DFT results

Calculations on NaGe2N3 (space group Cmc21) with DFT-r2SCAN yield an average net Bader charge per Na atom of 0.85 e, an average net Bader charge per Ge atom of 2.12 e and an average net Bader charge per N atom of -1.70 e. With DFT-r2SCAN, we obtain for La2YCu2Ga2 (space group R-3m) an average net Bader charge per La atom of 0.81 e, an average net Bader charge per Y atom of 1.66 e, an average net Bader charge per Cu atom of -0.76 e and an average net Bader charge per Ga atom of -0.89 e. Calculations on TaRhCu2 intermetallic (space group I-4m2) with DFT-r2SCAN yield an average net Bader charge per Ta atom of 1.34 e, an average net Bader charge per Rh atom of -0.87 e and an average net Bader charge per Cu atom of -0.24 e. Calculations on Ca3Mg2Cu7 intermetallic (space group R-3m) with DFT-r2SCAN yield an average net Bader charge per Ca atom of 1.31 e, an average net Bader charge per Mg atom of 1.39 e and an average net Bader charge per Cu atom of -0.96 e. With DFT-r2SCAN, we obtain for MgCo6Ge6 (magnesium cobalt germanide) (space group Immm) an average net Bader charge per Mg atom of 1.66 e, an average net Bader charge per Co atom of -0.19 e and an average net Bader charge per Ge atom of -0.09 e. Calculations on Cs3Na2LaF9 (cesium sodium lanthanum fluoride) (space group P-3m1) with DFT-r2SCAN yield an average net Bader charge per Cs atom of 0.92 e, an average net Bader charge per Na atom of 0.90 e, an average net Bader charge per La atom of 2.29 e and an average net Bader charge per F atom of -0.76 e. With DFT-r2SCAN, we obtain for Mg2NiRh intermetallic (space group P4/mmm) an average net Bader charge per Mg atom of 1.57 e, an average net Bader charge per Ni atom of -1.37 e and an average net Bader charge per Rh atom of -1.77 e. Calculations on LiScZrS4 (space group Imma) with DFT-r2SCAN yield an average net Bader charge per Li atom of 0.89 e, an average net Bader charge per Sc atom of 1.89 e, an average net Bader charge per Zr atom of 2.24 e and an average net Bader charge per S atom of -1.25 e.